DFT results

compound & space group & system & theory & calculated energy gap [eV] \\
\hline
CSe2 & #136 & pressurized to 0.5 GPa & HSE12s & 2.71 \\
GeTiO3 & P4mm & - & DFT-HSE06 & 2.88 \\